Computed values

When monoclinic Ge₅C₃ (space group Cm, monoclinic) is calculated with PET-OMat-S (machine-learned potential), the lowest ω_opt(Γ) (< 0 if imaginary) is 79.40 cm^-1.

When Pt2GeSi (space group Pmn21) is calculated with SevenNet-0 (machine-learned potential) (remark: without LO-TO splitting), the highest phonon wavenumber at q = 0 (without LO–TO splitting) is 362 cm^-1.

We ran PBE0@PBE on the (110) face of GaSb (film thickness 12.8 Å) and found that its theoretical E_gap is 1.64 eV. As measured, bulk GaSb (zinc blende, F-43m) has a band gap of 0.73 eV (300 K, direct).

When a sheet of Mo3WSe6Te2 is calculated with r2SCAN meta-GGA, the effective mass of electrons is 0.50 m0.

We ran DFT (PBEsol) on a neutral Zr-on-Ge antisite (site 2 of 2) in HfZrGe2O8 (space group I-4m2) (36-atom cell, from the pure elements) (remark: doubtful) and found that its energy of formation is -2.79 eV.

We ran DFT-LDA on monoclinic VLi₂O₂F (space group C2/m, monoclinic) (remark: doubtful: it includes the strain energy of another functional's geometry) and found that its E_form is -2.78 eV per atom.

We ran PW91 on a neutral Ti vacancy (V_{Ti}) in orthorhombic PtTiSi (space group Pnma, orthorhombic) (24-site supercell, all Δμ = 0 relative to the elemental phases) (remark: doubtful: it includes the strain energy of another functional's geometry) and found that its energy of formation is 2.89 eV.

We ran r2SCAN+rVV10 on Sr on the K site (Sr_{K}) (4-fold site) in tetragonal TaK₃O₈ (space group I4̄2m, tetragonal) (1 out of 6) and found that its net spin magnetization integrated over the cell is 1 Bohr magnetons and its largest local magnetic moment (spin contribution) is 0.118 Bohr magnetons.